{"formula": "3C-SiC", "sg": "F-43m", "case": "substitutional Be on the Si site, 3C polytype, charge 0, spin 1, about C2v symmetry, nucleus: Si with 4 C at 1.86 to 1.89 Å, 3.66 Å from the atom with the most spin, mean of 2 alike", "xc": "r2SCAN on HSE06 geometries", "remark": "the isotropic part lacks core polarization", "isotropic ²⁹Si hyperfine coupling a [MHz]": 3.88, "axial ²⁹Si hyperfine coupling b (A∥ = a + 2b) [MHz]": -0.21}